Calculated properties

sphalerite ZnSe, Li substitutional on Zn neighboring a missing Zn atom, charge -1, atom: Li with 4 Se at 2.44 to 3.13 Å, part of the defect by r²SCAN ΔSCF (remark: such values missed their lab check, which had only other elements) → core-level Li 1s binding-energy shift (relative to Li on Zn's site at charge -1) 0.88 eV, initial-state part of the Li 1s shift (relative to Li on Zn's site at charge -1) 0.72 eV, final-state (screening) part of the Li 1s shift (relative to Li on Zn's site at charge -1) 0.16 eV